DFT results

Rb5TaCu2P4 (space group Pc) | DFT (r2SCAN) | volume per atom: 32 A^3/atom
La3CaH2 (space group R-3m, no. 166) | DFT (r2SCAN) | volume per atom: 26 A^3/atom